cleavage of oxygen from surface-bound MoO2Cl, with MoOCl and O both staying adsorbed, on tetragonal MoSi2(112) terminated by silicon by harmonic transition-state theory on RPBE//rev-vdW-DF2 (remark: the saddle has no imaginary mode on a rigid slab) → common logarithm of the rate constant of the back reaction in s⁻¹ per site, at 300 °C and unit coverages 3.7
[Ag(H2O)5]⁺(aq) + C2H4NO2⁻(aq) ⇌ [Ag(C2H4NO2)(H2O)3](aq) + 2 H2O, ligand, in any protonation state: glycinate by ωB97M-V/C-PCM//B3LYP-D4 with no outer waters (remark: the same calculation in ωB97M-V/SMD missed its lab check; a structure keeps a stray imaginary mode) → lg K for complex formation at 25 °C 8.4
gaseous TeMe(SH), name: methyl(sulfanyl)tellurium by ωB97M-V//ωB97X-D3(BJ) (remark: not checked against measurements) → vertical ionization potential 8.32 eV, adiabatic IP 7.96 eV, adiabatic EA 0.81 eV, E(neutral) − E(anion) at the anion's equilibrium geometry 1.77 eV
a-Al2O3 (7.2 OH/nm²), reaction Mo(CO)6 → Mo(CO)5* + CO at a full inhibitor layer of (dimethylamino)trimethylsilane (bound by SiMe3(NMe2) + H* → SiC3H9* + C2H7N; 2.7 per nm²), 1.11 nm² cell by rev-vdW-DF2//r2SCAN+rVV10 (remark: not checked against measurements; from a constrained structure, not a true saddle; one patch of a glass that a learned potential made; the slab has a lower form) → energy of the transition state with respect to the separated reactants 1.79 eV, activation energy Ea referenced to the adsorbed state 2.32 eV
gas-phase reaction WBr5 + NH3 → WBr4(NH2) + HBr by CCSD(T)//PBE0-D3(BJ) (remark: not checked against measurements; spin-orbit coupling is treated only roughly; the barrier from the reactants' complex may be much higher) → ΔH‡ (298 K), one step, relative to separated reactants 27.6 kJ mol⁻¹
La2PBr2 (P-3m1), r2SCAN structure by r2SCAN + SOC + Boltzmann transport with a constant mean free path (remark: not checked against measurements; without dispersion, so weakly bound layers or chains may lie too far apart) → three-axis average of the transverse orbital MR at a field-mean free path product of 100 T nm 0.43 %, three-axis average of the transverse orbital MR at a field-mean free path product of 1000 T nm 30 %, three-axis-averaged longitudinal orbital magnetoresistance at Bλ = 100 T·nm 0.15 %, three-axis-averaged longitudinal orbital magnetoresistance at Bλ = 1000 T·nm 12 %
reaction CCHCH2CHCCHCH2CO* + O* → CCHCH2CHCCCH2CO* + OH* on the Ir(111) surface by harmonic transition-state theory on rev-vdW-DF2 (remark: this method missed its lab check on barriers; the barrier may be too low, as DFT didn't follow the whole path) → log₁₀(k1/s⁻¹), forward step, per site with θ = 1 for each adsorbed reactant, T = 200 °C 0.6, log₁₀(k1/s⁻¹), forward step, per site with θ = 1 for each adsorbed reactant, T = 300 °C 2.9, log₁₀(k1/s⁻¹), forward step, per site with θ = 1 for each adsorbed reactant, T = 400 °C 4.6, common logarithm of the rate constant of the back reaction in s⁻¹ per site, at 300 °C and unit coverages 3.6
amorphous HfO2 on amorphous InGaZn4O7, Hf atom (bonded to 5 O at 2.00 to 2.29 Å and 1 F at 2.12 Å; bonded to the added F; 0.4 Å into the amorphous HfO2 from the interface) at an O vacancy with added F (charge +1; 0.3 Å into the amorphous InGaZn4O7 from the interface) in a stack by HSE06 ΔSCF (remark: atoms' shifts narrowly missed their lab check; one small model of the interface; the frozen core made Hf's shifts 21% too large in test molecules) → EB − ⟨EB⟩ for Hf 4f (average taken inside the amorphous HfO2 without the defect) 0.55 eV